Simulation summary

* YPdAs (Pnma), (100) surface, 10.4 Å slab: HSE06 ionization energy 2.42 eV
* Co₂PtCu₄ (P1): r2SCAN (remark: doubtful: it includes the strain energy of another functional's geometry) formation energy 0.04 eV per atom
* RbAuF₆ (R3̄), neutral fluorine-site vacancy (V_F), 24-atom host supercell: HSE06 mean outward shift of the defect site's first shell of neighbours -0.029 Å, largest shift of a host atom 0.314 Å
* Mg₄AuCu (I422), manganese substituting for copper (Mn_Cu), 1 out of 4: HSE12 density of states within about 0.4 eV of the Fermi level 0.311 states/eV per atom, spin polarisation near the Fermi level -5.23 %, largest spin moment on one atom 4.447 μB
* Ba₂ZnSn (Fm3̄m): MACE-MPA-0+D3(BJ) (machine-learned potential) (remark: without LO-TO splitting) highest zone-center phonon 94 cm⁻¹
* LiH2OCl (Pmma): HSE06 lattice constant a 5.881 Å, lattice constant b 3.856 Å, lattice constant c 5.023 Å
* ScIn₂AlN₄ (R3m): DD-r²SCANH computed widest gap near the Fermi level 2.984 eV, computed gap between filled and empty levels 2.984 eV
* 3R-Lu₂CCl₂: LDA electron effective mass 0.44 electron masses
* Ta₂W₃Mo₄ (P3̄m1), hafnium substituting for molybdenum (Hf_Mo) (next to 1 Mo, 3 Ta and 4 W), 1 out of 16: PBEsol density of states within about 0.4 eV of the Fermi level 0.456 states/eV per atom
* La3Pt2In3 (P-62m): PET-OMat-S (machine-learned potential) bulk modulus 63 GPa
* Ca₃PClIBr (Pmmm): HSE06 formation energy -1.88 eV per atom
* epsilon-indium(II) selenide, two-dimensional crystal, layer count 1: r²SCAN+D3(BJ) mean distance to the nearest neighbour 2.645 Å, height between the outermost atoms 5.335 Å, lattice constant a 4.016 Å
* K2NiF4-type dipotassium tetrafluorozincate, sulfur substituting for fluorine (S_F) (6-fold site), 1 out of 20: HSE06 lattice constant a 4.197 Å, lattice constant c 13.15 Å, mean distance from the doped site to its 2 nearest neighbours 2.324 Å, change in volume per atom 5.506 %
* Y₃ScAg₂ (P4/mmm), (101) surface, 10.2 Å slab: r2SCAN surface energy 1.19 J/m²
* Ba₃LaY₃O₉ (R3): AM05 (remark: doubtful: it includes the strain energy of another functional's geometry) formation energy -3.25 eV per atom
* MnCu₂Al Heusler alloy (Fm3̄m), (110) surface, 8.3 Å slab: r2SCAN computed band gap 0.00 eV; vs lab value: bulk MnCu2Al (Heusler, Fm-3m): band gap 0 eV (metallic, no gap)